Q: What does r2SCAN give for Fe3NiPt2 (C2/m)?
A: The crystallographic density Dx is 12.94 g/cm3, the formation energy with respect to competing phases is 68 meV per atom, the E_coh is 5.21 eV/atom and the density of states at the Fermi energy is 0.60 per eV per atom.

Q: What does r2SCAN give for monoclinic Sc₂Si₂S₇ (C2, monoclinic)?
A: The crystallographic density Dx is 2.53 g/cm3 and the E_coh is 4.71 eV/atom.

Task: estimate the r2SCAN+rVV10 result for monoclinic GeSi₄H₂Br (C2/m, monoclinic).
Answer: crystallographic density Dx 2.68 g/cm3 and E_coh 3.78 eV/atom

Task: estimate the r2SCAN result for triclinic LiSr₄GdAg₆As₆O₂₄ (P1̄, triclinic).
Answer: crystallographic density Dx 5.42 g/cm3, formation energy with respect to competing phases 60 meV per atom and E_coh 4.52 eV/atom

Q: What does r2SCAN+rVV10 give for cubic ordered In₀.₂₅Ga₀.₇₅As (P4̄3m, cubic)?
A: The crystallographic density Dx is 5.43 g/cm3, the formation energy with respect to competing phases is 20 meV per atom and the E_coh is 3.40 eV/atom.

Task: estimate the r2SCAN result for CsCa3SiAs (P4/nmm).
Answer: crystallographic density Dx 2.92 g/cm3, formation energy with respect to competing phases 15 meV per atom and E_coh 3.21 eV/atom

Task: estimate the r2SCAN+rVV10 result for orthorhombic Rh₂KSb₂ (Pnma, orthorhombic).
Answer: crystallographic density Dx 6.91 g/cm3, formation energy with respect to competing phases 122 meV per atom, E_coh 4.04 eV/atom and density of states at the Fermi energy 0.47 per eV per atom

Task: estimate the r2SCAN result for hexagonal Mn₆MgSi₆ (P6/mmm, hexagonal).
Answer: crystallographic density Dx 5.11 g/cm3, formation energy with respect to competing phases 75 meV per atom, E_coh 4.03 eV/atom and density of states at the Fermi energy 0.44 per eV per atom

Task: estimate the r2SCAN result for Ta3Zn (Pm-3n).
Answer: crystallographic density Dx 14.84 g/cm3, E_coh 6.27 eV/atom and density of states at the Fermi energy 0.942 per eV per atom

Task: estimate the r2SCAN result for monoclinic ThY₈C₂N₄F₆ (Cm, monoclinic).
Answer: crystallographic density Dx 6.08 g/cm3, formation energy with respect to competing phases 32 meV per atom, E_coh 6.30 eV/atom and density of states at the Fermi energy 0.15 per eV per atom

Q: What does r2SCAN+U give for triclinic V₅CrMg₂₄O₃₀ (P1̄, triclinic)?
A: The crystallographic density Dx is 3.99 g/cm3 and the formation energy with respect to competing phases is 31 meV per atom.

Q: What does r2SCAN give for hexagonal Co₁₆Ta₃ (P6₃/m, hexagonal)?
A: The crystallographic density Dx is 11.13 g/cm3, the formation energy with respect to competing phases is 47 meV per atom, the E_coh is 5.25 eV/atom and the density of states at the Fermi energy is 0.78 per eV per atom.